DFT results

Crystal	System	Functional	Remark	co-adsorption energy of both molecules before reaction, negative if bound [eV]	ΔE_rxn from the separated reactants to the separated products [eV]	Energy of reaction from isolated reactants to isolated products, at the best site identified [eV]	Reaction energy ΔE, separated reactants → adsorbed products (before desorption) [eV]	E_des (both gaseous products together) [eV]
OH-terminated α-cristobalite SiO2(101), 4.9 single SiOH/nm²	reaction O-Zr(C5H5)(NMe2)2* + H2O + H2O → O-Zr(C5H5)(NMe2)(OH)* + HNMe2 + H2O (co-reactant's ligand exchange; following O-H* + ZrCp(NMe2)3 → O-Zr(C5H5)(NMe2)2* + HNMe2; the grafted Zr is bonded to one O of the surface), slab model with a 1.63 nm² lateral cell	RPBE//r2SCAN+rVV10	not checked against measurements	-0.48	-0.95	-0.90	-0.34	-0.61